DFT results

At the DFT (PBEsol) level, CaSrTi2O6 [#38] shows a ΔE_f of -3.25 eV atom⁻¹. According to PBEsol+D3(BJ), B2NP [Cm] has a ΔE_f of -0.44 eV atom⁻¹. According to MACE-MPA-0 (machine-learned potential), LaAl2NbO7 [Cmcm] has a ΔE_f of -3.03 eV atom⁻¹. According to DFT (PBE), ordered PbSe0.5S0.5 [#123] has a ΔE_f of -0.54 eV atom⁻¹.